Simulation summary

| formula | system | theory | closest P-Mo approach [Å] | Bader charge of the P solute [e] | grain boundary expansion relative to the clean boundary, measured along the boundary normal [Å] |
|---|---|---|---|---|---|
| phosphorus-containing [1-10] symmetric tilt boundary Σ11(113) in bcc molybdenum | occupying Mo lattice sites, 1.01 solutes per nm² | DFT (r2SCAN) | 2.43 | -1.17 | -0.06 |